Simulation summary

According to PBE+D3(BJ), MoWSe3Te (space group P3m1) has a lattice constant a of 3.328 Å and a lattice constant c of 25.94 Å.
According to DFT (PBEsol), a (110) surface slab of Ra (approx. thickness 11 Å, Mo instead of the outermost Ra) has a density of states within about 0.2 eV of the Fermi level of 0.936 states/eV per atom, a spin polarisation near the Fermi level of -61.56 % and a largest spin moment on one atom of 4.099 μB.
At the DFT (PBE) level, the TiN (110) surface (4.5 Å thick film) shows a density of states within about 0.2 eV of the Fermi level of 0.557 states/eV per atom.
At the SevenNet-l3i5 (machine-learned potential) level, the (001) surface of rock-salt SnSe (space group Fm-3m) (14.9 Å film) shows a surface energy of 0.16 J/m².